Compound	Symmetry	Method	Result
La10In3As3	P-62m	DFT (r2SCAN)	states at the Fermi level per eV per atom of its element (La 5d) 0.76; states at the Fermi level per eV per atom of its element (La 4f) 0.078; states at the Fermi level per eV per atom of its element (In 5s) 0.015; states at the Fermi level per eV per atom of its element (In 5p) 0.80; states at the Fermi level per eV per atom of its element (As 4s) 0.014; states at the Fermi level per eV per atom of its element (As 4p) 0.066
Rh3Cu	C2/m	DFT (r2SCAN)	states at the Fermi level per eV per atom of its element (Rh 4d) 1.02; states at the Fermi level per eV per atom of its element (Cu 3d) 0.36
Ti8NiAu3	P4/mmm	DFT (r2SCAN)	states at the Fermi level per eV per atom of its element (Ti 3d) 0.49; states at the Fermi level per eV per atom of its element (Ni 3d) 0.38; states at the Fermi level per eV per atom of its element (Au 5d) 0.075
YSi	P2_1/m, monoclinic	DFT (r2SCAN)	states at the Fermi level per eV per atom of its element (Y 4d) 0.69; states at the Fermi level per eV per atom of its element (Si 3p) 0.15
CuAu II	-	DFT (r2SCAN)	states at the Fermi level per eV per atom of its element (Cu 3d) 0.094; states at the Fermi level per eV per atom of its element (Au 5d) 0.078
U2Ru3Be	R-3m, rhombohedral	DFT (r2SCAN)	states at the Fermi level per eV per atom of its element (U 6d) 0.35; states at the Fermi level per eV per atom of its element (U 5f) 1.77; states at the Fermi level per eV per atom of its element (Ru 4d) 0.39
ZrTi2Ga5	I4/mmm	DFT (r2SCAN)	states at the Fermi level per eV per atom of its element (Zr 4d) 0.44; states at the Fermi level per eV per atom of its element (Ti 3d) 1.01; states at the Fermi level per eV per atom of its element (Ga 4s) 0.022; states at the Fermi level per eV per atom of its element (Ga 4p) 0.14
Na2Pd6P	Fm-3m, cubic	DFT (r2SCAN)	states at the Fermi level per eV per atom of its element (Pd 4d) 0.18; states at the Fermi level per eV per atom of its element (P 3p) 0.38
Li5Zr3S8	R-3m, rhombohedral	DFT (r2SCAN)	states at the Fermi level per eV per atom of its element (Zr 4d) 1.15; states at the Fermi level per eV per atom of its element (S 3p) 0.082
MgRh2PdC	P4/mmm, tetragonal	DFT (r2SCAN)	states at the Fermi level per eV per atom of its element (Rh 4d) 0.19; states at the Fermi level per eV per atom of its element (Pd 4d) 0.17; states at the Fermi level per eV per atom of its element (C 2p) 0.12
Y4RuRh2	I4/mmm, tetragonal	DFT (r2SCAN)	states at the Fermi level per eV per atom of its element (Y 4d) 0.49; states at the Fermi level per eV per atom of its element (Ru 4d) 0.35; states at the Fermi level per eV per atom of its element (Rh 4d) 0.33
FeRuIrAl	F-43m, cubic	DFT (r2SCAN)	states at the Fermi level per eV per atom of its element (Fe 3d) 0.22; states at the Fermi level per eV per atom of its element (Ru 4d) 0.79; states at the Fermi level per eV per atom of its element (Ir 5d) 0.45; states at the Fermi level per eV per atom of its element (Al 3p) 0.085
D023 Cu3Zn	I4/mmm, tetragonal	DFT (r2SCAN)	states at the Fermi level per eV per atom of its element (Cu 3d) 0.073; states at the Fermi level per eV per atom of its element (Zn 3d) 0.007
Ag2Au7Ga2	Immm	DFT (r2SCAN)	states at the Fermi level per eV per atom of its element (Ag 4d) 0.050; states at the Fermi level per eV per atom of its element (Au 5d) 0.075; states at the Fermi level per eV per atom of its element (Ga 4s) 0.11; states at the Fermi level per eV per atom of its element (Ga 4p) 0.34
Mg3Pt7	C2/m, monoclinic	DFT (r2SCAN)	states at the Fermi level per eV per atom of its element (Pt 5d) 0.71
YNiSn2	Pnma, orthorhombic	DFT (r2SCAN)	states at the Fermi level per eV per atom of its element (Y 4d) 0.42; states at the Fermi level per eV per atom of its element (Ni 3d) 0.32; states at the Fermi level per eV per atom of its element (Sn 5s) 0.031; states at the Fermi level per eV per atom of its element (Sn 5p) 0.23
La3Ti2N6	I4/mmm	DFT (r2SCAN)	states at the Fermi level per eV per atom of its element (La 5d) 0.045; states at the Fermi level per eV per atom of its element (La 4f) 0.045; states at the Fermi level per eV per atom of its element (Ti 3d) 0.054; states at the Fermi level per eV per atom of its element (N 2p) 0.36
YZr2RhPt2Zn3	Amm2	DFT (r2SCAN)	states at the Fermi level per eV per atom of its element (Y 4d) 0.99; states at the Fermi level per eV per atom of its element (Zr 4d) 1.29; states at the Fermi level per eV per atom of its element (Rh 4d) 0.55; states at the Fermi level per eV per atom of its element (Pt 5d) 0.19; states at the Fermi level per eV per atom of its element (Zn 3d) 0.012
Hf2VPt	P4/mmm, tetragonal	DFT (r2SCAN)	states at the Fermi level per eV per atom of its element (Hf 5d) 0.67; states at the Fermi level per eV per atom of its element (V 3d) 0.66; states at the Fermi level per eV per atom of its element (Pt 5d) 0.20
Au5ZnSn	P4/mmm, tetragonal	DFT (r2SCAN)	states at the Fermi level per eV per atom of its element (Au 5d) 0.087; states at the Fermi level per eV per atom of its element (Zn 3d) 0.010; states at the Fermi level per eV per atom of its element (Sn 5s) 0.13; states at the Fermi level per eV per atom of its element (Sn 5p) 0.48
Sc2NiRhIn4	Amm2	DFT (r2SCAN)	states at the Fermi level per eV per atom of its element (Sc 3d) 0.87; states at the Fermi level per eV per atom of its element (Ni 3d) 0.40; states at the Fermi level per eV per atom of its element (Rh 4d) 0.35; states at the Fermi level per eV per atom of its element (In 5s) 0.038; states at the Fermi level per eV per atom of its element (In 5p) 0.35
MgPd5	Cmmm, orthorhombic	DFT (r2SCAN)	states at the Fermi level per eV per atom of its element (Pd 4d) 1.10
Sr2Cu3AuAl4	P-4m2, tetragonal	DFT (r2SCAN)	states at the Fermi level per eV per atom of its element (Sr 4d) 0.57; states at the Fermi level per eV per atom of its element (Cu 3d) 0.097; states at the Fermi level per eV per atom of its element (Au 5d) 0.10; states at the Fermi level per eV per atom of its element (Al 3p) 0.57
SrCuBi2	P4/nmm	r²SCAN+rVV10	states at the Fermi level per eV per atom of its element (Sr 4d) 0.35; states at the Fermi level per eV per atom of its element (Cu 3d) 0.17; states at the Fermi level per eV per atom of its element (Bi 6s) 0.016; states at the Fermi level per eV per atom of its element (Bi 6p) 0.57